DFT results

[HSE06 on r2SCAN geometries] amorphous InGaZnO4 of low density (5.53 g/cm³), O atom (bonded to 1 In, 1 Ga and 1 Zn; 3.14 Å from the defect) at an O vacancy holding one H (charge -1; as H on metal; the missing O was bonded to 2 In, 1 Ga and 1 Zn; nearest metals Zn at 1.9 Å, Ga at 2.0 Å, In at 2.6 Å, In at 2.8 Å and Ga at 3.2 Å) (remark: such values missed their lab check; a learned potential made the glass; metals trap two of the electrons, and in HSE06 such forms are almost never as stable as charge +1): ¹⁷O QCC (C_Q) = 5.94 MHz
[r2SCAN with semicore states] a-InGaZnO (In:Ga:Zn = 1:3:2), O atom (bonded to 1 In and 3 Zn at 1.94 to 2.14 Å), undefected host, quenched structure no. 2 (remark: such values missed their lab check; a learned potential made the glass): ¹⁷O QCC (C_Q) = -2.63 MHz
[LAK on r2SCAN geometries] a-InGaZnO (In:Ga:Zn = 2:1:1), O atom (bonded to 2 In and 2 Zn; 3.43 Å from the defect) at interstitial H (charge -1; as a hydroxyl; nearest metals Ga at 2.3 Å, Zn at 2.5 Å, In at 2.7 Å, In at 2.8 Å and Zn at 2.8 Å) (remark: such values missed their lab check; a learned potential made the glass; it may ionize in a larger cell; metals trap two of the electrons, and in HSE06 such forms are almost never as stable as charge +1; includes a lasting rearrangement of the glass): ¹⁷O QCC (C_Q) = -3.08 MHz
[HSE06 on r2SCAN geometries] amorphous In-Zn oxide (In:Zn = 1:5), O atom (bonded to 1 In and 3 Zn; 3.55 Å from the defect) at interstitial H (charge -1; as H on metal; nearest metals Zn at 1.7 Å, Zn at 1.7 Å, In at 2.7 Å, In at 3.0 Å and Zn at 3.0 Å) (remark: such values missed their lab check; a learned potential made the glass; usually not the lowest form at this charge): ¹⁷O QCC (C_Q) = -2.66 MHz
[LAK on r2SCAN geometries] a-InGaZnO (In:Ga:Zn = 2:1:2), O atom (bonded to 2 Ga and 2 Zn; 2.90 Å from the defect) at an O vacancy holding one H (charge +1; as H on metal; the missing O was bonded to 3 In and 1 Ga; nearest metals Ga at 1.8 Å, In at 2.4 Å, In at 2.5 Å, In at 2.5 Å and Ga at 3.6 Å) (remark: such values missed their lab check; a learned potential made the glass): ¹⁷O QCC (C_Q) = 2.41 MHz
[DFT (r2SCAN)] a-InGaZnO (In:Ga:Zn = 1:3:6), O atom (bonded to 1 Ga and 3 Zn; 2.47 Å from the defect) at an O vacancy holding one H (charge -1; as H on metal; the missing O was bonded to 1 Ga and 3 Zn; nearest metals Zn at 1.4 Å, Zn at 1.4 Å, Zn at 1.6 Å, Zn at 3.4 Å and Zn at 3.4 Å) (remark: such values missed their lab check; a learned potential made the glass; metals trap two of the electrons, and in HSE06 such forms are almost never as stable as charge +1; the sign means little, as η is near 1): ¹⁷O QCC (C_Q) = 3.92 MHz, electric-field-gradient (EFG) asymmetry η = 0.94
[LAK on r2SCAN geometries] a-InGaZnO (In:Ga:Zn = 10:1:1), O atom (bonded to 3 In and 1 Ga at 1.85 to 2.42 Å), undefected host, quenched structure no. 4 (remark: such values missed their lab check; a learned potential made the glass): ¹⁷O QCC (C_Q) = -2.25 MHz
[DFT (r2SCAN)] a-InGaZnO (In:Ga:Zn = 3:1:2), O atom (bonded to 4 In; 2.78 Å from the defect) at interstitial H (charge +1; as a hydroxyl; nearest metals In at 2.4 Å, In at 2.6 Å, In at 2.8 Å, In at 2.9 Å and In at 3.4 Å) (remark: such values missed their lab check; a learned potential made the glass): ¹⁷O QCC (C_Q) = 1.79 MHz, electric-field-gradient (EFG) asymmetry η = 0.65
[DFT (r2SCAN)] a-InGaZnO (In:Ga:Zn = 5:1:3), O atom (bonded to 3 In and 1 Zn; 3.71 Å from the defect) at interstitial H (charge -1; as H on metal; nearest metals In at 1.8 Å, Zn at 1.9 Å, In at 2.3 Å, Ga at 2.5 Å and Zn at 3.4 Å) (remark: such values missed their lab check; a learned potential made the glass; usually not the lowest form at this charge; the sign means little, as η is near 1): ¹⁷O QCC (C_Q) = 1.54 MHz, electric-field-gradient (EFG) asymmetry η = 0.94